Relaxed structures from a DFT study of N on O's site near the interface of amorphous HfO2 on amorphous InGa3Zn2O8

They can include metastable forms and reference structures, such as a clean host or a free molecule. Learned potentials proposed many of the starting structures, and made any amorphous part.

A periodic cell (Ga30Hf40In10NO159Zn20, net moment 1 μB), relaxed in r2SCAN:
260
Lattice="11 0 0 0 11 0 0 0 25.96" pbc="T T T"
O 6.294 8.379 0.009
Ga 0.882 4.843 0.187
O 0.636 1.325 0.371
Ga 1.825 9.352 0.545
O 4.527 5.742 0.729
O 4.29 10.98 0.655
O 0.542 8.053 0.816
O 10.289 5.834 0.945
O 3.461 8.451 0.904
Zn 4.774 1.882 0.976
In 9.738 2.434 1.088
O 7.707 9.946 1.329
Zn 7.293 0.843 1.721
O 1.847 5.502 1.677
O 7.192 5.863 1.714
Zn 7.09 7.964 1.789
In 9.799 9.802 1.827
O 1.054 10.361 1.933
Ga 1.414 1.291 2.118
O 6.226 2.615 2.138
Zn 5.719 4.567 2.061
Ga 4.515 9.768 2.087
O 3.169 2.021 2.172
Ga 0.523 6.77 2.265
O 9.046 7.77 2.343
O 0.601 3.03 2.379
O 9.354 0.851 2.464
Ga 8.909 5.606 2.532
In 3.486 6.757 2.456
O 8.904 3.719 2.553
Zn 2.645 3.835 2.693
O 5.246 8.073 2.855
O 5.788 0.053 2.983
O 1.728 7.851 3.154
O 4.26 4.884 3.369
O 3.364 10.164 3.476
Zn 7.551 2.876 3.621
O 10.607 5.793 3.558
Zn 4.073 1.013 3.699
Ga 1.524 9.662 3.723
Ga 0.183 4.066 3.885
O 10.32 9.635 3.984
O 1.195 0.757 4.057
O 8.195 6.033 4.303
In 10.107 0.794 4.495
In 9.074 7.941 4.495
Ga 6.767 10.649 4.469
O 1.918 4.26 4.566
Ga 5.473 7.866 4.705
O 7.118 8.882 4.689
O 8.046 0.969 4.932
O 3.503 6.882 4.859
O 10.259 2.958 5.028
O 6.636 3.538 5.128
Ga 3.495 5.028 5.158
O 3.713 1.991 5.256
Ga 7.241 5.175 5.577
O 1.635 9.316 5.58
O 5.926 6.432 5.727
O 5.896 0.254 5.974
In 1.926 1.27 6.003
Ga 2.775 8.018 6.089
Zn 5.092 2.883 6.202
O 4.59 8.689 6.319
O 10.839 0.339 6.544
O 9.729 7.912 6.469
Zn 0.028 9.324 6.663
Ga 7.498 1.119 6.762
Ga 10.457 3.394 6.797
O 4.112 4.527 6.84
Ga 4.761 10.376 7.09
O 10.556 5.154 7.238
O 1.078 2.666 7.315
O 7.956 5.173 7.307
O 3.061 0.031 7.364
Zn 5.653 7.236 7.412
O 6.349 2.307 7.604
O 9.115 2.316 7.585
Ga 9.147 6.594 7.617
O 2.062 7.417 7.669
O 8.346 10.762 7.783
Ga 9.973 0.626 8.215
Zn 0.953 5.871 8.227
O 7.394 7.633 8.266
O 0.437 9.826 8.623
O 5.798 10.366 8.595
In 7.715 3.579 8.734
Ga 4.237 4.66 8.778
Ga 7.474 9.423 8.847
O 4.574 6.663 8.904
Ga 2.23 10.362 8.873
Zn 1.786 2.661 9.026
O 3.807 2.857 9.125
Zn 5.561 1.457 9.186
O 10.217 6.871 9.201
Ga 2.866 7.394 9.405
O 2.389 5.448 9.53
O 3.488 9.182 9.527
O 6.033 4.619 9.591
O 2.02 0.793 9.961
O 10.012 1.005 10.046
Ga 10.784 8.698 9.984
O 7.26 1.964 10.131
O 8.993 9.314 10.07
In 6.388 6.65 10.162
O 8.845 4.147 10.508
O 6.494 8.898 10.545
O 1.379 7.798 10.556
Ga 9.582 5.847 10.678
Ga 4.867 9.87 10.664
O 4.904 0.688 10.793
O 1.171 3.162 10.772
Ga 8.418 0.85 11.038
Zn 0.608 0.463 11.186
In 3.413 2.066 11.154
O 8.203 6.872 11.216
Ga 1.866 4.873 11.347
O 3.548 4.109 11.639
Zn 7.266 3.392 11.665
O 0.018 5.331 11.658
Ga 8.078 8.76 11.665
O 0.153 9.607 11.759
O 5.24 6.648 11.89
In 10.368 3.094 12.072
O 4.428 9.323 12.355
O 8.427 2.029 12.541
Ga 4.805 5.04 12.527
Ga 1.13 8.091 12.468
N 8.235 10.634 12.529
O 2.079 6.376 12.792
O 2.969 1.07 12.891
O 0.133 1.264 12.899
O 6.082 3.846 13.043
Zn 5.677 8.09 13.17
Zn 10.121 10.495 13.296
O 1.232 3.727 13.412
O 10.551 7.445 13.355
O 7.59 8.338 13.393
Zn 3.438 10.277 13.596
O 9.6 4.275 13.692
Hf 0.2 5.537 13.822
O 2.076 8.675 14.043
Hf 1.765 1.987 14.162
Hf 7.375 0.783 14.272
O 4.199 5.271 14.296
Zn 9.013 7.628 14.592
Hf 3.111 6.953 14.662
O 4.894 7.89 14.933
O 5.729 1.917 14.954
O 0.011 10.416 15.014
O 5.837 10.489 15.108
Hf 5.345 3.863 15.16
O 8.608 2.179 15.277
O 1.594 5.722 15.315
O 8.44 10.642 15.376
O 2.868 10.913 15.36
O 3.192 2.759 15.51
O 7.042 4.957 15.567
O 9.996 5.948 15.555
Hf 8.9 4.176 15.671
O 0.674 1.819 15.861
Hf 1.406 9.47 16.098
Hf 4.564 0.711 16.245
Hf 9.88 0.799 16.18
O 7.926 7.825 16.179
Hf 6.131 8.832 16.347
O 2.597 7.731 16.547
O 10.872 8.073 16.737
O 10.908 4.016 16.921
Hf 0.571 6.165 17.013
O 5.264 4.015 17.148
Hf 1.825 2.963 17.182
O 4.67 9.835 17.46
O 8.393 4.324 17.642
O 5.415 7.268 17.564
O 10.059 10.371 17.642
O 5.962 1.191 17.67
Hf 6.76 5.636 17.782
Hf 9.035 8.516 17.795
O 3.449 1.801 17.898
O 9.474 1.825 17.933
O 2.041 10.121 17.858
O 2.098 4.841 17.974
O 7.311 9.641 17.993
Hf 3.593 8.144 18.354
O 0.994 1.812 18.675
O 8.156 6.845 18.702
Hf 5.252 2.834 18.828
Hf 10.017 3.655 18.823
O 10.696 5.756 18.842
O 1.617 7.56 18.994
Hf 6.498 0.041 19.323
Hf 2.653 0.469 19.339
Hf 10.118 0.474 19.319
O 6.045 4.791 19.432
O 3.793 6.471 19.622
O 10.066 8.393 19.58
O 6.937 2.125 19.823
Hf 1.763 5.66 19.878
O 4.647 0.941 20.005
O 3.378 9.456 20.005
O 8.8 4.514 20.183
O 0.797 10.755 20.222
O 8.398 10.837 20.178
O 0.69 3.958 20.301
O 4.154 3.442 20.425
Hf 9.416 6.464 20.416
O 9.826 2.138 20.52
Hf 0.873 8.743 20.524
O 6.17 9.773 20.965
O 2.361 1.613 21.14
Hf 4.726 5.34 21.127
Hf 7.658 3.264 21.321
O 0.371 6.764 21.265
O 8.055 7.669 21.338
Hf 0.57 2.372 21.513
O 2.648 5.586 21.71
Hf 4.377 9.043 21.833
Hf 8.116 9.609 21.843
Hf 4.207 2.013 22.003
O 6.618 4.889 21.974
O 5.296 7.18 21.993
O 10.266 9.46 21.952
O 2.293 8.421 22.076
O 9.104 5.634 22.425
O 6.229 2.135 22.508
O 4.21 10.954 22.508
O 4.231 3.974 22.889
Hf 7.233 6.644 22.934
O 8.693 2.808 22.999
O 0.474 3.502 23.137
Hf 1.643 6.751 23.05
O 0.424 0.947 23.222
O 7.226 8.68 23.517
O 8.68 10.755 23.509
Hf 10.681 10.163 23.753
Hf 9.637 4.4 23.913
O 3.174 1.71 24.02
O 0.351 8.204 23.956
O 4.279 8.912 23.996
Hf 7.105 2.189 24.414
O 3.114 6.355 24.384
O 0.329 5.79 24.506
O 5.806 5.957 24.463
Hf 3.929 10.852 24.543
O 6.071 0.294 24.678
Hf 1.269 2.178 24.653
O 8.525 6.503 24.7
Hf 4.144 4.475 24.77
O 1.922 10.287 24.942
O 8.029 3.907 25.117
Hf 7.504 9.953 25.161
Hf 4.641 7.453 25.346
O 5.419 2.996 25.398
Hf 10.213 7.354 25.385
O 10.684 3.493 25.533
O 2.339 3.819 25.469
O 9.615 9.402 25.512
Zn 7.206 5.487 25.815
O 8.205 1.253 25.892

A periodic cell (Ga30Hf40In10NO159Zn20, charge +3), relaxed in r2SCAN:
260
Lattice="11 0 0 0 11 0 0 0 25.96" pbc="T T T"
Ga 0.85 4.789 0.25
O 0.612 1.311 0.35
Ga 1.833 9.322 0.54
O 4.518 5.713 0.726
O 4.324 10.982 0.664
O 0.575 8.003 0.791
O 3.484 8.45 0.904
Zn 4.777 1.889 0.979
O 10.281 5.797 0.967
In 9.67 2.45 1.055
O 7.678 9.943 1.323
Zn 7.264 0.834 1.737
O 1.857 5.506 1.7
O 7.196 5.864 1.704
Zn 7.096 7.961 1.771
In 9.79 9.823 1.785
O 1.06 10.364 1.896
Ga 1.417 1.32 2.069
Zn 5.719 4.589 2.071
Ga 4.534 9.786 2.106
O 3.176 2.044 2.171
O 6.21 2.636 2.157
O 0.607 3.079 2.314
Ga 0.532 6.78 2.27
O 9.061 7.776 2.295
O 9.313 0.868 2.429
Ga 8.911 5.611 2.531
In 3.49 6.791 2.451
O 8.901 3.723 2.569
Zn 2.679 3.859 2.696
O 5.27 8.096 2.852
O 5.803 0.082 3.055
O 1.732 7.864 3.164
O 4.268 4.939 3.388
O 3.359 10.193 3.467
Zn 7.519 2.93 3.631
O 10.61 5.821 3.57
Zn 4.076 1.045 3.691
Ga 1.511 9.682 3.677
Ga 0.218 4.098 3.836
O 10.346 9.662 3.918
O 1.187 0.818 3.989
O 8.187 6.08 4.295
In 10.102 0.84 4.41
In 9.093 7.983 4.438
Ga 6.801 10.711 4.54
O 1.938 4.26 4.593
Ga 5.522 7.904 4.694
O 7.149 8.934 4.713
O 3.539 6.968 4.878
O 8.09 1.022 4.99
O 10.321 3.01 5.015
O 6.671 3.583 5.187
Ga 3.49 5.113 5.152
O 3.752 1.946 5.32
Ga 7.271 5.236 5.607
O 1.673 9.435 5.557
O 5.94 6.481 5.757
In 1.911 1.236 5.932
O 6.032 0.304 6.113
Ga 2.836 8.158 6.064
Zn 5.101 2.952 6.22
O 4.645 8.802 6.332
O 10.789 0.299 6.407
O 9.754 7.995 6.411
Ga 10.443 3.553 6.744
Zn 0.07 9.351 6.652
Ga 7.595 1.281 6.827
O 4.065 4.58 6.841
Ga 4.769 10.492 7.107
O 10.665 5.276 7.226
O 8.033 5.279 7.331
O 3.064 0.103 7.366
O 0.825 2.412 7.44
Zn 5.697 7.359 7.399
O 9.107 2.453 7.516
Ga 9.203 6.709 7.573
O 6.396 2.439 7.673
O 2.135 7.606 7.68
Ga 10.319 0.992 8.052
Zn 1.066 6.037 8.149
O 8.37 0.067 8.173
O 7.434 7.801 8.248
O 0.498 9.935 8.602
Ga 4.253 4.766 8.749
O 5.713 10.55 8.717
In 7.753 3.68 8.834
Ga 7.402 9.555 8.824
Zn 1.883 2.72 8.942
O 4.628 6.805 8.91
Ga 2.276 10.444 8.887
O 3.853 2.933 9.093
O 10.278 7.126 9.139
Zn 5.512 1.626 9.172
Ga 2.928 7.539 9.416
O 6.031 4.693 9.529
O 2.464 5.597 9.492
O 3.531 9.32 9.639
O 10.334 1.23 9.908
O 2.134 0.89 9.954
Ga 10.878 8.862 9.989
O 9.29 4.194 10.15
In 6.38 6.671 10.139
O 9.015 9.604 10.23
Ga 8.679 0.614 10.337
O 7.426 1.967 10.276
Ga 9.754 5.925 10.497
O 6.547 8.994 10.53
O 1.429 7.922 10.581
O 1.374 3.325 10.703
Ga 4.945 10.063 10.683
O 5.035 0.973 10.974
O 8.28 6.822 11.06
In 3.35 2.272 11.169
Zn 0.837 0.554 11.321
Ga 2.002 5.065 11.339
Ga 8.119 8.584 11.549
O 3.705 4.302 11.556
O 0.113 5.467 11.606
In 10.468 3.266 11.747
O 0.182 9.716 11.796
Zn 6.395 2.211 11.916
O 5.535 6.665 12.024
N 8.501 0.312 12.428
O 4.599 9.515 12.393
Ga 1.149 8.145 12.498
Ga 5.018 5.041 12.582
O 2.633 1.049 12.699
O 10.863 1.458 12.787
O 2.141 6.465 12.771
O 7.575 0.851 13.025
O 5.924 3.538 13.131
Zn 5.816 8.239 13.222
O 1.254 3.796 13.307
O 10.568 7.476 13.349
O 7.763 8.694 13.282
Zn 10.137 10.568 13.305
O 9.58 4.207 13.527
Zn 3.42 10.378 13.521
Hf 0.18 5.529 13.784
O 2.108 8.709 14.072
Hf 1.72 2.091 14.157
O 4.205 5.272 14.254
Zn 9.078 7.851 14.531
Hf 3.164 6.965 14.653
O 5.014 7.802 14.912
O 0.058 10.394 14.924
O 5.294 1.75 15.05
O 2.794 0.016 15.209
Hf 5.053 3.716 15.222
O 1.594 5.794 15.274
O 8.53 2.178 15.435
O 2.97 3.039 15.461
Hf 8.713 4.193 15.469
O 6.862 4.851 15.518
O 9.999 5.804 15.507
O 5.651 10.282 15.507
O 8.468 10.588 15.485
Hf 6.953 0.85 15.701
O 0.658 1.827 15.806
O 7.992 7.756 16.089
Hf 1.352 9.409 16.092
Hf 9.959 0.742 16.155
O 2.74 7.83 16.535
Hf 6.175 8.554 16.47
O 10.918 7.969 16.648
Hf 4.149 0.192 16.657
O 10.958 3.932 16.969
Hf 0.522 6.003 16.986
Hf 1.8 2.967 17.205
O 5.245 3.89 17.205
O 6.053 1.041 17.529
O 8.411 4.235 17.513
O 5.409 7.043 17.585
O 2.383 10.315 17.625
O 10.372 10.287 17.56
Hf 6.759 5.437 17.817
Hf 9.123 8.42 17.761
O 9.414 1.663 17.922
O 3.472 1.78 17.875
O 2.11 4.849 17.949
O 4.865 9.617 17.888
O 7.451 9.577 17.951
Hf 3.596 7.966 18.451
O 0.993 1.729 18.643
O 8.165 6.771 18.62
Hf 9.971 3.542 18.782
O 10.668 5.697 18.835
Hf 5.227 2.72 18.881
O 1.608 7.515 18.971
Hf 10.077 0.335 19.307
Hf 6.455 10.844 19.338
Hf 2.584 0.47 19.429
O 6.081 4.612 19.49
O 10.073 8.355 19.551
O 3.771 6.341 19.656
O 6.905 1.969 19.793
O 4.609 0.826 19.917
Hf 1.704 5.589 19.895
O 3.202 9.363 20.049
O 8.764 4.429 20.126
O 0.794 10.65 20.15
O 0.659 3.87 20.235
O 8.362 10.718 20.161
Hf 9.39 6.398 20.392
O 9.824 2.021 20.473
O 4.141 3.35 20.457
Hf 0.911 8.666 20.571
O 6.126 9.685 20.979
O 2.313 1.593 21.165
Hf 4.679 5.256 21.213
O 0.351 6.7 21.244
Hf 7.581 3.213 21.281
O 8.027 7.615 21.298
Hf 0.504 2.338 21.532
O 2.59 5.499 21.724
Hf 4.315 8.984 21.876
O 10.277 9.425 21.937
Hf 8.129 9.54 21.859
O 6.585 4.834 22.001
O 5.251 7.123 21.997
Hf 4.161 1.984 22.084
O 2.268 8.335 22.143
O 9.085 5.59 22.37
O 6.179 2.092 22.48
O 4.152 10.918 22.501
O 4.198 3.947 22.924
Hf 7.225 6.6 22.923
O 8.641 2.804 22.955
O 0.437 3.5 23.119
Hf 1.601 6.657 23.096
O 0.408 0.923 23.217
O 7.252 8.62 23.519
O 8.691 10.707 23.504
Hf 10.686 10.12 23.759
Hf 9.598 4.391 23.908
O 0.304 8.145 23.949
O 3.159 1.686 24.031
O 4.286 8.888 23.998
Hf 7.083 2.157 24.397
O 3.11 6.328 24.387
O 0.305 5.746 24.54
O 5.807 5.926 24.467
O 6.055 0.258 24.629
Hf 1.238 2.172 24.649
Hf 3.92 10.823 24.558
O 8.542 6.4 24.665
Hf 4.124 4.458 24.824
O 1.916 10.245 24.928
O 8.03 3.84 25.145
Hf 7.495 9.943 25.16
Hf 4.654 7.429 25.348
O 5.41 2.966 25.388
Hf 10.191 7.319 25.408
O 10.657 3.464 25.511
O 2.316 3.793 25.494
O 9.614 9.377 25.523
Zn 7.203 5.438 25.814
O 8.161 1.207 25.873
O 6.308 8.352 25.947

A periodic cell (Ga30Hf40In10NO159Zn20, charge +1), relaxed in r2SCAN:
260
Lattice="11 0 0 0 11 0 0 0 25.96" pbc="T T T"
O 6.3 8.368 0.006
Ga 0.861 4.811 0.239
O 0.637 1.33 0.362
Ga 1.84 9.341 0.549
O 4.53 5.732 0.736
O 4.309 10.992 0.664
O 0.558 8.041 0.807
O 3.486 8.46 0.91
Zn 4.787 1.896 0.979
O 10.291 5.819 0.967
In 9.7 2.457 1.07
O 7.7 9.952 1.326
Zn 7.287 0.85 1.724
O 1.867 5.522 1.69
O 7.206 5.88 1.712
Zn 7.103 7.977 1.786
In 9.81 9.825 1.799
O 1.08 10.378 1.913
Ga 1.437 1.331 2.085
Zn 5.737 4.589 2.077
Ga 4.543 9.793 2.102
O 3.191 2.06 2.168
O 6.227 2.64 2.159
O 0.619 3.088 2.332
Ga 0.549 6.794 2.27
O 9.067 7.791 2.314
O 9.356 0.87 2.43
Ga 8.921 5.622 2.537
In 3.512 6.79 2.466
O 8.905 3.735 2.562
Zn 2.69 3.872 2.701
O 5.28 8.104 2.866
O 5.816 0.085 3.012
O 1.757 7.876 3.154
O 4.29 4.934 3.392
O 3.387 10.212 3.477
Zn 7.55 2.909 3.643
O 10.624 5.835 3.567
Zn 4.112 1.065 3.693
Ga 1.546 9.695 3.695
Ga 0.226 4.112 3.853
O 10.36 9.676 3.942
O 1.224 0.827 4.002
O 8.203 6.084 4.298
In 10.138 0.855 4.429
In 9.108 7.987 4.46
Ga 6.811 10.714 4.499
O 1.952 4.294 4.576
Ga 5.537 7.903 4.714
O 7.163 8.945 4.704
O 8.09 1.054 4.913
O 3.564 6.952 4.878
O 10.31 3.025 5.013
O 6.697 3.583 5.191
Ga 3.519 5.096 5.17
O 3.775 2.048 5.265
Ga 7.304 5.231 5.622
O 1.693 9.389 5.554
O 5.98 6.487 5.771
In 1.962 1.325 5.939
O 5.984 0.359 6.017
Ga 2.859 8.126 6.085
Zn 5.128 2.97 6.246
O 4.672 8.781 6.33
O 10.889 0.359 6.424
O 9.773 7.994 6.425
Zn 0.091 9.364 6.634
Ga 7.584 1.288 6.752
Ga 10.495 3.538 6.762
O 4.116 4.604 6.864
Ga 4.821 10.475 7.087
O 10.686 5.284 7.21
O 3.115 0.111 7.329
O 1.014 2.607 7.324
O 8.067 5.249 7.331
Zn 5.721 7.323 7.439
O 9.149 2.439 7.521
Ga 9.237 6.683 7.586
O 6.431 2.426 7.671
O 2.173 7.565 7.691
O 8.409 10.952 7.846
Ga 10.143 0.822 8.051
Zn 1.067 6.011 8.209
O 7.465 7.764 8.26
O 0.53 9.907 8.571
O 5.811 10.526 8.649
Ga 4.314 4.771 8.802
Ga 7.499 9.54 8.81
Ga 2.301 10.447 8.842
Zn 1.906 2.736 8.932
In 7.798 3.651 8.857
O 4.675 6.8 8.97
O 3.91 2.929 9.099
O 10.32 7.082 9.144
Zn 5.57 1.561 9.157
Ga 2.959 7.531 9.432
O 6.107 4.72 9.548
O 2.491 5.589 9.521
O 3.566 9.327 9.595
O 2.15 0.886 9.922
O 10.331 1.195 9.871
Ga 10.863 8.843 9.957
O 9.041 9.607 10.044
O 9.235 4.262 10.241
In 6.494 6.716 10.195
O 7.502 1.887 10.255
O 6.551 9.008 10.55
Ga 8.767 0.56 10.559
Ga 9.72 6.004 10.594
O 1.449 7.93 10.575
O 1.38 3.313 10.689
Ga 4.953 10.012 10.714
O 5.036 0.908 10.924
O 8.36 7.061 11.129
In 3.381 2.237 11.15
Zn 0.854 0.538 11.279
Ga 2.02 5.038 11.361
O 3.717 4.258 11.55
O 0.127 5.457 11.614
In 10.488 3.271 11.748
Ga 8.066 8.891 11.743
O 0.177 9.712 11.759
Zn 6.465 2.055 11.907
O 5.543 6.544 12.02
N 8.428 10.825 12.265
O 4.542 9.415 12.4
Ga 1.134 8.139 12.488
Ga 5.046 4.925 12.591
O 2.711 1.056 12.719
O 10.97 1.472 12.774
O 2.158 6.46 12.774
O 7.309 0.513 12.915
O 5.878 3.364 13.142
Zn 5.731 8.078 13.239
O 1.291 3.798 13.295
Zn 10.124 10.655 13.257
O 10.592 7.448 13.36
O 7.623 8.395 13.442
Zn 3.421 10.351 13.54
O 9.603 4.172 13.553
Hf 0.184 5.51 13.78
Hf 1.684 2.051 14.142
O 2.086 8.704 14.08
O 4.215 5.232 14.254
Zn 9.008 7.623 14.558
Hf 3.138 6.927 14.655
Hf 6.981 0.693 14.886
O 10.955 10.412 14.941
O 4.943 7.772 14.97
O 2.761 0.041 15.207
O 5.249 1.713 15.251
O 8.461 2.107 15.31
Hf 5.045 3.692 15.267
O 1.569 5.76 15.285
O 5.618 10.265 15.415
O 2.929 3.025 15.473
Hf 8.728 4.137 15.501
O 6.877 4.783 15.477
O 9.945 5.84 15.482
O 8.338 10.518 15.606
O 0.575 1.823 15.801
Hf 1.357 9.454 16.042
Hf 9.835 0.742 16.181
O 7.95 7.673 16.202
O 2.661 7.801 16.541
Hf 6.173 8.597 16.467
Hf 4.244 0.281 16.627
O 10.89 8.011 16.666
O 10.897 3.972 16.933
Hf 0.498 6.058 16.98
Hf 1.743 2.968 17.18
O 5.195 3.966 17.222
O 8.381 4.253 17.527
O 5.391 7.083 17.595
O 2.327 10.334 17.622
O 10.237 10.311 17.608
O 5.905 1.056 17.676
Hf 6.751 5.493 17.828
Hf 9.083 8.443 17.79
O 4.814 9.633 17.82
O 9.396 1.732 17.927
O 3.4 1.818 17.907
O 2.058 4.848 17.949
O 7.387 9.534 18.025
Hf 3.572 7.997 18.417
O 0.921 1.768 18.67
O 8.141 6.773 18.695
Hf 9.962 3.584 18.788
O 10.652 5.716 18.831
Hf 5.212 2.727 18.854
O 1.587 7.53 18.982
Hf 10.066 0.402 19.313
Hf 6.441 10.904 19.316
Hf 2.566 0.484 19.405
O 6.068 4.659 19.488
O 3.755 6.366 19.642
O 10.06 8.342 19.575
O 6.886 2.009 19.837
Hf 1.702 5.611 19.886
O 4.558 0.868 20.004
O 3.203 9.382 20.038
O 8.753 4.453 20.138
O 0.772 10.668 20.146
O 8.356 10.756 20.166
O 0.636 3.91 20.264
O 4.124 3.377 20.448
Hf 9.381 6.416 20.404
O 9.782 2.072 20.507
Hf 0.889 8.685 20.564
O 6.114 9.713 20.992
O 2.281 1.608 21.172
Hf 4.683 5.268 21.183
Hf 7.593 3.224 21.294
O 0.349 6.714 21.259
O 8.026 7.638 21.324
Hf 0.488 2.369 21.536
O 2.594 5.523 21.719
Hf 4.315 9.002 21.858
O 10.26 9.444 21.941
Hf 8.098 9.568 21.851
Hf 4.16 1.98 22.037
O 6.583 4.851 22.003
O 5.249 7.138 21.993
O 2.259 8.36 22.138
O 9.075 5.6 22.391
O 6.177 2.108 22.505
O 4.141 10.924 22.51
O 4.197 3.955 22.912
Hf 7.212 6.616 22.926
O 8.646 2.811 22.981
O 0.438 3.518 23.134
Hf 1.604 6.68 23.082
O 0.391 0.941 23.231
O 7.232 8.64 23.529
O 8.672 10.726 23.504
Hf 10.668 10.137 23.753
Hf 9.596 4.404 23.92
O 3.157 1.696 24.031
O 0.305 8.165 23.951
O 4.284 8.898 23.999
Hf 7.083 2.174 24.404
O 3.107 6.342 24.391
O 0.308 5.767 24.539
O 5.801 5.941 24.47
Hf 1.247 2.183 24.649
Hf 3.916 10.836 24.555
O 6.056 0.274 24.652
O 8.536 6.437 24.679
Hf 4.127 4.468 24.799
O 1.917 10.256 24.935
O 8.02 3.87 25.146
Hf 7.493 9.949 25.162
O 5.41 2.985 25.395
Hf 10.195 7.337 25.406
Hf 4.646 7.443 25.351
O 10.662 3.482 25.523
O 2.321 3.811 25.486
O 9.61 9.392 25.518
Zn 7.197 5.465 25.82
O 8.178 1.232 25.88
